- Mg2GeO4 [Fd-3m]: the study of doping limits (r2SCAN, against HSE06's band edges) depth of the n-type pinning level below the bottom of the conduction band 0.12 eV, p-type Fermi level limit above E<sub>v</sub> 1.38 eV
- Zr<sub>4</sub>CaSr<sub>23</sub>O<sub>32</sub> [Cmmm]: r2SCAN0 density 4.75 g/cc, decomposition energy ΔE<sub>d</sub> (compound minus competing phases) 23 meV/atom